At the r²SCAN level, ordered MgS0.2Se0.2Te0.6 (space group No. 160) (+1.6% strain along the [0001] axis, no transverse cell relaxation) shows an ε_s of 7.4.

According to HSE12s+SOC, Sc3RuGa3Ge2 (space group No. 189) has a mean density of states in a window of roughly ±0.2 eV centred on E_F of 0.198 states/eV per atom.

At the GGA-PBEsol level, Ba2F5 (space group No. 72) shows a ΔH_f of -3.31 eV/atom.

According to r²SCAN, Ca2PdAu (space group Fm-3m) (-0.5% biaxial strain in the (110) plane) has a mass per unit volume of 7.106 g/cm3, a mean distance to the closest neighbouring atom of 3.066 angstrom, a min. Ca–1NN distance of 3.065 angstrom, a d_max from Ca to its first coordination shell of 3.087 angstrom and a strain perpendicular to the (110) plane of 0.452 %.

According to GGA-PBEsol, CaRh2P2 (space group No. 139) has a bulk modulus of 151 GPa.

According to vdW-DF, ordered Hf0.5Zr0.5PtS4 (space group No. 12) (remark: doubtful: it includes the strain energy of another functional's geometry) has a ΔH_f of -1.13 eV/atom.

At the r²SCAN level, Mn2AlGe (space group No. 107) (-1% strain applied along the [110] axis) shows a lowest zone-center optical phonon frequency (negative if imaginary) of 115.2 cm-1.

According to PET-OMat-S (machine-learned potential), AlGe3C3N (space group No. 6) has a VRH shear modulus G of 135.2 GPa, a VRH Young's modulus of 318.5 GPa, a maximum zone-centre phonon frequency ω_max of the modelled cell of 758.4 cm-1, a ν_H of 0.177, an empirically predicted hardness H_V of 20.42 GPa and a longitudinal sound velocity v_l (polycrystalline) of 8.196 km s⁻¹.